Computed values

Calculations on Si-for-Ni substitution at the (011) twin interface in MnP-type NiSi (interface area per antisite atom A = 0.66 nm²) with DFT-PBEsol (remark: not checked against measurements) yield a segregation energy from a substitutional site in bulk NiSi (negative if bound) (most stable site) of -0.39 eV.